When Sc2Zr3Fe2 (C2/m) is calculated with r²SCAN, the logarithmic volume derivative of the magnetic moment is 2.39 and the bulk modulus B is 85.9 GPa. When Cs2Mo3O19P5 (#11) is calculated with HSE, the maximum absolute local magnetic moment on Mo (atomic-sphere integration) is 1.69 μ_B and the maximum absolute local magnetic moment on O (atomic-sphere integration) is 0.24 μ_B. When Ca2MgRh2 (Immm) is calculated with r²SCAN, the shear modulus is 29.6 GPa, the elastic modulus is 77.5 GPa, the transverse contraction ratio is 0.31, the crystallographic density Dx is 4.84 g/cm³, the bulk modulus B is 66.5 GPa and the A^U is 0.39. When Bi3Pr5 (#193) is calculated with r²SCAN+rVV10, the principal component of the electric field gradient at the bismuth site is 15.0 ×10²¹ V/m², the Bi-site field-gradient asymmetry parameter is 0.66, the magnitude of e²qQ/h at the Bi site is 153 MHz and the highest pure quadrupole resonance frequency of bismuth is 24.6 MHz. We ran r²SCAN+rVV10 on UY3Cs4Te8 (#166) and found that its volume is 39.5 Å^3/atom. We ran r²SCAN shifted to the HSE06 gap on InAl2P3 (Cc) and found that its computed energy difference ΔE (absorption onset minus band gap) is 0.83 eV, its E_onset (direct absorption, α = 10/μm) is 3.58 eV, its direct absorption coefficient at 589 nm is 0.00 per μm and its ideal PCE at 0.5 μm absorber thickness (direct transitions only) is 2.4 %. When K3Ho2ScTe6 (C2/m) is calculated with r²SCAN+rVV10, the a-axis hole effective mass is 0.35 m_e, the hole mass along the b-axis is 0.35 m_e and the hole effective mass perpendicular to the ab plane is 2.4 m_e. We ran r²SCAN+rVV10 on VMnTe3 (#11) and found that its principal component of the electric field gradient at the manganese site is -0.63 ×10²¹ V/m², its Mn-site field-gradient asymmetry parameter is 0.28, its magnitude of e²qQ/h at the Mn site is 5.00 MHz, its highest pure quadrupole resonance frequency of manganese is 1.48 MHz, its principal component of the electric field gradient at the vanadium site is 1.53 ×10²¹ V/m² and its V-site field-gradient asymmetry parameter is 0.15.